DFT results

polar orthorhombic ZrO₂ containing Ge on 6.25% of cation sites and uncompensated V_O on 1.56% of O sites, cell and ions relaxed to zero stress, single Zr₃₀Ge₂O₆₃ SQS cell, single-domain state, 1 along the long axis, 3 along P measured from the fluorite phase by GGA-PBEsol (remark: not checked against measurements) → C11 323 GPa, C22 346 GPa, C33 340 GPa, C23 117 GPa, C13 99 GPa, C12 126 GPa